compound & space group & case & method & remark & result & experimental value \\
\hline
AgAuCuTaTe4 & P222 & - & r2SCAN & - & average volume per atom 30.1 A^3/atom & - \\
CdI2-type SnSe$_2$ & - & +0.75% uniaxial strain along [1-100] & r²SCAN+D3(BJ) & - & computed E$_{gap}$ 0.88 eV & unstrained SnSe2 (P-3m1): band gap 1.02 eV \\
HfTi2SnC4 & P3m1 & - & BEEF-vdW & - & lowest zone-center optical phonon frequency (negative if imaginary) 71.62 cm-1 & - \\
LiTiRhPb & F$\bar{4}$3m & at 5 GPa & r²SCAN+rVV10 & - & average volume per atom 15.3 A^3/atom & - \\
Ti2MoNi & Fm-3m & on the lattice of Ti2MoAl & r2SCAN & - & net magnetization 0.05 Bohr magnetons per atom & - \\
ordered Ga$_{0.75}$Al$_{0.25}$P$_{0.5}$Sb$_{0.5}$ & P3m1 & - & HSE06 & doubtful & computed E$_{gap}$ 0.25 eV & - \\
Ti4TaPd3 & P4/mmm & - & WC & - & computed E$_{gap}$ 0.00 eV & - \\
LuMgNO & P4/mmm & on the lattice of LuFeNO & LDA & - & computed E$_{gap}$ 0.81 eV & - \\